At the r²SCAN level, the (010) Zn2SiO4 surface (space group Pbam) (4.7 Å thick film) shows an ionization potential of 5.25 eV. According to GGA-PBE, the (100) W2CoPtP2 surface (space group Pmn21) (4.0 Å thick film) has a work function of 4.97 eV. According to LDA, Ge2Sb2Se2Te3 (space group Cm) has a formation energy of -0.11 eV/atom. According to vdW-DF-cx, C substituting for N (next to 1 Nb and 5 Ti) in Ti3NbN4 (space group Cmmm) (12.5% C) has a density of states within about 0.4 eV of the Fermi level of 0.395 states/eV per atom. At the PBE+D3(BJ) level, Pt2PBr (space group R3m) shows a lattice constant a of 3.789 Å, a lattice constant c of 19.05 Å, a density of 10.54 g/cm³, a mean distance to the nearest neighbour of 2.457 Å and a mean spacing of the layers of 6.350 Å. According to r²SCAN, Hf substituting for Ti in ThTi2O6 (space group C2/c) (1 in 8) has a computed widest gap near the Fermi level of 3.686 eV and a computed gap between filled and empty levels of 3.686 eV. At the PBEsol+D3(BJ) level, the (110) zinc-blende GaN surface (6.4 Å thick film) shows an ionization potential of 5.88 eV. In experiments on GaN (P63mc), the ionisation energy is 7.5 eV (p-type; sum of electron affinity and band gap). At the GGA-PBEsol level, a neutral Se-on-Na antisite in NaSbSeTe (space group R3m) (28-atom cell, from the pure elements) shows a formation energy of 2.46 eV. At the r²SCAN level, Ta4Fe4Bi3Sb (space group P-43m) shows an electron effective mass of 0.38 m_e. At the HSEsol level, a slab model of the (100) surface of SiO2 (approx. thickness 8 Å, S instead of the outermost O) shows a computed smallest direct gap of 2.504 eV. At the AM05 level, InGa2Al2SbAs4 (space group Cm) (remark: doubtful: it includes the strain energy of another functional's geometry) shows an energy of mixing from InGa2Al2Sb5 and InGa2Al2As5 in the Cm structure of 14.12 meV/atom. At the LDA level, a sheet of CoSO (space group P3m1) (2 layers) (remark: doubtful) shows a work function of 5.43 eV.